Computed values

Crystal	Case	Functional	Remark	Result
interstitial H in amorphous In-Sn oxide (In:Sn = 5:1)	155-atom sample no. 5	r²SCAN + transition-state theory	a learned potential made the glass; not checked against measurements	proton diffusivity relative to that of the deuteron at 100 °C 1.8; proton diffusivity relative to that of the deuteron at 200 °C 1.7; proton diffusivity relative to that of the deuteron at 300 °C 1.6; proton diffusivity relative to that of the deuteron at 400 °C 1.6
amorphous Ga2O3 containing an H_i defect	180-atom cell, configuration 6	r²SCAN + transition-state theory	a learned potential made the glass; not checked against measurements	proton diffusivity relative to that of the deuteron at 100 °C 1.5; proton diffusivity relative to that of the deuteron at 200 °C 1.5; proton diffusivity relative to that of the deuteron at 300 °C 1.6; proton diffusivity relative to that of the deuteron at 400 °C 1.6
H_i in a-In-Ga-Sn-O (In:Ga:Sn = 4:1:1)	155-atom cell, configuration 2	r²SCAN + transition-state theory	a learned potential made the glass; not checked against measurements	proton diffusivity relative to that of the deuteron at 100 °C 3.6; proton diffusivity relative to that of the deuteron at 200 °C 2.8; proton diffusivity relative to that of the deuteron at 300 °C 2.4; proton diffusivity relative to that of the deuteron at 400 °C 2.1
H_i in a-In-Ga-Zn-O (In:Ga:Zn = 2:2:1)	168-atom cell, configuration 6	r²SCAN + transition-state theory	a learned potential made the glass; not checked against measurements	proton diffusivity relative to that of the deuteron at 100 °C 2.7; proton diffusivity relative to that of the deuteron at 300 °C 1.3; proton diffusivity relative to that of the deuteron at 400 °C 1.2
H_i in a-In-Ga-Zn-O (In:Ga:Zn = 1:2:1)	171-atom cell, configuration 1	r²SCAN + transition-state theory	a learned potential made the glass; not checked against measurements	proton diffusivity relative to that of the deuteron at 200 °C 1.8; proton diffusivity relative to that of the deuteron at 300 °C 1.7; proton diffusivity relative to that of the deuteron at 400 °C 1.6